MgO, sodium substitutional on magnesium adjacent to a gallium substitutional on magnesium (Na_Mg–Ga_Mg), charge -1, spin 1/2, about C2v symmetry, nucleus: Mg with 6 O at 2.03 to 2.12 Å, 4.31 Å from the atom with the most spin, mean of 2 alike | r2SCAN on HSE06 geometries (remark: this charge is never the stable one) | quadrupole coupling eQVzz/h of ²⁵Mg -4.22 MHz | net spin on the atom (in its Voronoi cell) 0.009 electrons